Calculated properties

| Crystal | Space group | System | Functional | Remark | ω_max(Γ) [cm-1] |
|---|---|---|---|---|---|
| Al3Co6Hf2Mo | P4/mmm | - | MACE-MPA-0 (machine-learned potential) | doubtful: it relaxed to a cell whose proportions differ from the given one's by over 8%; without LO-TO splitting | 328 |
| C4Pb7Si | P3m1 | - | PBEsol | without LO-TO splitting | 1473 |
| Hg2RbSb2Tl | P-3m1 | - | r2SCAN | without LO-TO splitting | 126 |
| Al4FeGe2Sc2 | I4/mmm | - | MACE-MPA-0 (machine-learned potential) | without LO-TO splitting | 364 |
| Cr5O12Y3 | Ia-3d | - | SevenNet-0 (machine-learned potential) | without LO-TO splitting | 670 |
| Br2Cl4STl2 | I4/mmm | - | PET-OMat-S (machine-learned potential) | without LO-TO splitting | 319 |
| Fe2NiSn | P4/mmm | on the lattice of Ir2NiSn | HISS | without LO-TO splitting | 270 |
| C2PdU2 | I4/mmm | - | LDA | without LO-TO splitting | 573 |
| CrNi3S4 | P-43m | - | PET-OMat-S (machine-learned potential) | without LO-TO splitting | 456 |
| HfSiTi | P4/nmm | - | HSE06 | without LO-TO splitting | 373 |
| Tl4WO5 | I4 | - | PBEsol | without LO-TO splitting | 733 |
| Fe3Ir | P4/mmm | - | PBEsol | without LO-TO splitting | 296 |
| Ag2I4Mg | Cmmm | - | PBEsol | without LO-TO splitting | 227 |
| Ag2ReF6 | P-3m1 | - | r2SCAN | without LO-TO splitting | 619 |
| Cd15Pt | P-6m2 | - | PBEsol | without LO-TO splitting | 148 |
| Ag4Ir5 | I4/mmm | - | MACE-MPA-0 (machine-learned potential) | without LO-TO splitting | 158 |